Computed values

Task: estimate the the study of adsorption in HSE06 (starting from r2SCAN's structures) result for Pb2ZnTeO6(01-12) surface [R-3].
Answer: adsorption energy E_ads of H at the HSE06 level -0.01 eV